First-principles data

SevenNet-0 (machine-learned potential) predicts that tetragonal MgTaCo$_6$ in P4/mmm has an E$_f$ of -0.07 eV atom⁻¹. HSE06 gives hexagonal MgZnGe in P6$_3$/mmc an E$_f$ of -0.05 eV atom⁻¹. r2SCAN gives ZrPo in P63/mmc an E$_f$ of -0.36 eV atom⁻¹. PBEsol gives cubic titanium monoxide (TiO) in Fm$\bar{3}$m an E$_f$ of -2.43 eV atom⁻¹. Measurements on it find a formation enthalpy of -519.7 kJ/mol (cubic, 298 K). BEEF-vdW gives Ba4PtAg in C2/m an E$_f$ of -0.45 eV atom⁻¹. MACE-MPA-0 (machine-learned potential) gives Be₂AlGaSi₂N₆ in P1 an E$_f$ of -1.16 eV atom⁻¹. RPA@r2SCAN gives A15 V3Sn in Pm-3n an E$_f$ of -0.18 eV atom⁻¹. In the lab, it shows a formation enthalpy of -66.9 kJ/mol (cubic, 298 K). PET-OMat-S (machine-learned potential) gives tetragonal RuNi$_2$Pt$_2$Pd in I4mm an E$_f$ of 0.00 eV atom⁻¹. RPA@r2SCAN gives tetragonal GaBSb$_2$ in P$\bar{4}$m2 an E$_f$ of 0.16 eV atom⁻¹. r2SCAN predicts that tetragonal CsZnBi in P4/nmm has an E$_f$ of -0.34 eV atom⁻¹. PBEsol predicts that Y2InGaAl3N7 in Cm has an E$_f$ of -1.06 eV atom⁻¹. r2SCAN predicts that Hf2MnRu3 in R-3m has an E$_f$ of -0.45 eV atom⁻¹. PBEsol predicts that orthorhombic CsNaBi$_3$ in Fmmm has an E$_f$ of -0.19 eV atom⁻¹. LAK predicts that TaNbP2 in Pc has an E$_f$ of -0.98 eV atom⁻¹. HSE06 gives rhombohedral BaAgCu$_2$ in R$\bar{3}$m an E$_f$ of -0.07 eV atom⁻¹. TM gives Nb2Ru3Mo4 in P-3m1 (remark: doubtful: it includes the strain energy of another functional's geometry) an E$_f$ of 0.09 eV atom⁻¹. r2SCAN predicts that tetragonal K$_2$SeF$_2$Cl$_4$ in I4/mmm has an E$_f$ of -1.62 eV atom⁻¹. r2SCAN predicts that orthorhombic Sc$_5$In$_3$ in Cmmm (remark: doubtful: it includes the strain energy of another functional's geometry) has an E$_f$ of -0.43 eV atom⁻¹. r2SCAN gives diaboleite (H$_4$Pb$_2$CuO$_4$Cl$_2$) an E$_f$ of -1.16 eV atom⁻¹. vdW-DF-cx gives Ti2Ni2Zn3 in C2/m (remark: doubtful: it includes the strain energy of another functional's geometry) an E$_f$ of -0.33 eV atom⁻¹. optB88-vdW gives NbW3S7Se in P3m1 (remark: doubtful: it includes the strain energy of another functional's geometry) an E$_f$ of -1.01 eV atom⁻¹. r2SCAN gives Ba2ZnAg3Sn4 in P-4m2 an E$_f$ of -0.43 eV atom⁻¹. r2SCAN gives orthorhombic In$_2$AlSb$_3$ in Cmcm (remark: doubtful: it includes the strain energy of another functional's geometry) an E$_f$ of 0.01 eV atom⁻¹. TM gives tetragonal Ni$_3$FeS$_4$ in I$\bar{4}$2m (remark: doubtful: it includes the strain energy of another functional's geometry) an E$_f$ of -0.26 eV atom⁻¹.